Computed values

Task: estimate the DFT (r2SCAN) result for monoclinic BaPdF₅ (C2/c).
Answer: mh* along c 0.22 m0 and b-axis hole effective mass 38 m0

Task: estimate the r2SCAN+U result for monoclinic Ca₂MoO₄F (C2/m).
Answer: b-axis hole effective mass 1.6 m0 and hole mass along the a-axis 9.8 m0

Task: estimate the r2SCAN+rVV10 result for monoclinic C₅H₁₂ClN₃O₂ (P2₁).
Answer: b-axis hole effective mass 3.2 m0 and hole eff. mass (2° from c) 22 m0

Task: estimate the r2SCAN+rVV10 result for tetragonal Cs₂SeI₂Br₄ (I4/mmm).
Answer: effective hole mass parallel to the ab plane 9.9 m0 and mh* along c 0.036 m0

Task: estimate the DFT (r2SCAN) result for trigonal SrZrTeO₆ (P3̄1c).
Answer: effective hole mass parallel to the ab plane 4.0 m0 and mh* along c 6.6 m0

Task: estimate the DFT (r2SCAN) result for orthorhombic BaCuO₂Cl (Cmcm).
Answer: mh* along c 1.2 m0, hole mass along the a-axis 3.4 m0 and b-axis hole effective mass 14 m0

Q: What does r2SCAN+rVV10 give for o'-phosphorus pentoxide (Pnma)?
A: The b-axis hole effective mass is 1.3 m0, the hole mass along the a-axis is 18 m0 and the mh* along c is 19 m0.

Q: What does r2SCAN+rVV10 give for orthorhombic Ba₂NpS₄ (Pbam)?
A: The hole mass along the a-axis is 2.9 m0 and the mh* along c is 34 m0.